DFT results

[DFT-PBEsol] GaInZnO4 (R3m, #160), Be(Ga) center, ordered model, charge -1 (remark: its small supercell probably lowers the symmetry): distance from Be to O (the nearest O) = 1.62 Å, stretching force constant between Be and O (the nearest O) = 6.6 eV/Å², distance from Be to O (the 2nd nearest O) = 1.74 Å, stretching force constant between Be and O (the 2nd nearest O) = 0.9 eV/Å², distance from Be to O (the 3rd to 4th nearest O) = 1.75 Å, stretching force constant between Be and O (the 3rd to 4th nearest O) = 0.6 eV/Å²